Simulation summary

* amorphous InGaZnO4 (6.9 OH/nm²), etch step *In + *OH + HF(g) + H2O(g) → *In-F + H2O(g) + H2O(g) (HF turning OH into H2O, with H2O as the proton's relay, with its F going to In), 1.16 nm² surface cell: r²SCAN+rVV10 (remark: one patch of a glass that a learned potential made; the saddle covers only a later part of the step; the surface is metastable, as it has a lower form) In-F distance at the transition state (a bond that the reaction forms) 2.85 Å, O-H distance at the transition state (a bond that the reaction forms, shorter of two) 1.00 Å, O-H distance at the transition state (a bond that the reaction forms, longer of two) 1.01 Å, F-H distance at the transition state (a bond that the reaction breaks) 1.47 Å, O-H distance at the transition state (a bond that the reaction breaks) 1.68 Å, O-In distance at the transition state (a bond that the reaction breaks) 2.23 Å